compound	space group	method	heat of formation [eV/atom]	lab value
BaFeCr2O8	P-1	r2SCAN+U	-2.08	-
HfBeSi	P6$_{3}$/mmc	r2SCAN meta-GGA	-0.68	-
LiInCl2	Ima2	r2SCAN+rVV10	-1.53	-
Mg7Pd2Ga2	C2/m	r2SCAN meta-GGA	-0.38	-
Ge7Si9	P1	r2SCAN meta-GGA	0.01	-
PtAuGa$_{2}$	Pmc2$_{1}$	r2SCAN meta-GGA	-0.48	-
La$_{2}$Cu$_{3}$Zn$_{6}$	P$\bar{6}$2m	r2SCAN meta-GGA	-0.22	-
LiYIn2Cl6	P21/c	r2SCAN+rVV10	-1.91	-
Sc$_{6}$MoBi$_{2}$	P$\bar{6}$2m	r2SCAN meta-GGA	-0.46	-
Li$_{2}$H$_{4}$TeO$_{6}$	C2/c	r2SCAN+rVV10	-1.44	-
La$_{2}$Ga$_{4}$Al$_{3}$	Cmce	r2SCAN meta-GGA	-0.51	-
Na$_{2}$YGaCl$_{6}$	R3	r2SCAN+rVV10	-2.08	-
MgAu$_{5}$Ge	P4/mmm	r2SCAN meta-GGA	-0.14	-
C$_{16}$H$_{12}$N$_{6}$Pd	P2$_{1}$/c	r2SCAN+rVV10	0.06	-
Pb2GeS4	P21/c	r2SCAN+rVV10	-0.59	-
CsSm$_{2}$AgS$_{4}$	Cmcm	r2SCAN+rVV10	-1.86	-
Li$_{6}$OF$_{4}$	Cmcm	r2SCAN meta-GGA	-2.79	-
Pd$_{6}$AuBi	Fm$\bar{3}$m	r2SCAN meta-GGA	-0.18	-
Ti$_{3}$TaMn	C2/m	r2SCAN meta-GGA	-0.01	-
Zr2Ti2Zn	C2/c	r2SCAN meta-GGA	-0.07	-
Sr$_{7}$Mn$_{4}$O$_{13}$	P2$_{1}$/c	r2SCAN+U	-2.71	-
rock salt NdSe	Fm$\bar{3}$m	r2SCAN+rVV10	-2.14	formation enthalpy = -86 kcal/mol (298 K)
τ-Ta$_{2}$Ni$_{21}$B$_{6}$	-	r2SCAN meta-GGA	-0.32	-
NaNpF4	I41/amd	r2SCAN+U	-3.76	-
CaHfIr2Al	I-4m2	r2SCAN meta-GGA	-0.84	-
AuRhF$_{6}$	C2/m	r2SCAN+rVV10	-1.39	-
CsBeScTe$_{3}$	Cmcm	r2SCAN+rVV10	-1.16	-
Th2Mn2Si2C	C2/m	r2SCAN meta-GGA	-0.58	-
TiV$_{6}$Mo$_{2}$	C2/m	r2SCAN meta-GGA	-0.05	-
Mg$_{3}$Cu$_{2}$Al	Fd$\bar{3}$m	r2SCAN meta-GGA	-0.19	-
AgAs$_{2}$Br	P3m1	r2SCAN+rVV10	-0.17	-
NiCuZn$_{6}$	I4/mmm	r2SCAN meta-GGA	-0.09	-